Nb3Pd (Pm-3n) | TM | average volume per atom: 17.1 Å³ per atom
Na5CuN2 (I4/mmm), +0.5% uniaxial strain along [001] | MACE-MPA-0 (machine-learned potential) | average volume per atom: 23.6 Å³ per atom
Mg4Zn3CdTe8 (C2) | PET-MAD-S 1.6 (machine-learned potential) | average volume per atom: 31.8 Å³ per atom
MgGe2 (I4/mmm) | r2SCAN meta-GGA | average volume per atom: 19.0 Å³ per atom